With r2SCAN meta-GGA, we obtain for Ca7MgPt24O48 (Cmmm) a shear modulus G of 74 GPa and an E-modulus of 197 GPa. Calculations on Cs2Mg3SnP4 (Ibam) with r2SCAN+rVV10 yield a shear modulus G of 20 GPa and an E-modulus of 49 GPa. Calculations on LaCuGa2 (Cmmm) with r2SCAN meta-GGA yield a shear modulus G of 47 GPa and an E-modulus of 118 GPa. Calculations on Ti2Ta2C3 (C2/m) with r2SCAN meta-GGA yield a shear modulus G of 142 GPa and an E-modulus of 355 GPa. Calculations on Hf3Ga3C5 (P63/mmc) with r2SCAN meta-GGA yield a shear modulus G of 153 GPa and an E-modulus of 365 GPa. Calculations on Li2HfI6 (R-3) with r2SCAN+D4 yield a shear modulus G of 8 GPa and an E-modulus of 20 GPa. With r2SCAN+rVV10, we obtain for Sr2ZnAsN (P21/m) a shear modulus G of 37 GPa and an E-modulus of 91 GPa. Calculations on RhPd15B8 (Cm) with r2SCAN meta-GGA yield a shear modulus G of 50 GPa and an E-modulus of 139 GPa. Calculations on Mg2HgZn2Se5 (C2) with r2SCAN+rVV10 yield a shear modulus G of 20 GPa and an E-modulus of 54 GPa. With r2SCAN meta-GGA, we obtain for Ca23Hf4TaO32 (Cmmm) a shear modulus G of 73 GPa and an E-modulus of 179 GPa. Calculations on Pr4UN5 (I4/m) with r2SCAN+rVV10 yield a shear modulus G of 92 GPa and an E-modulus of 228 GPa. With r2SCAN+rVV10, we obtain for Hf5O2 (C2/c) a shear modulus G of 99 GPa and an E-modulus of 248 GPa.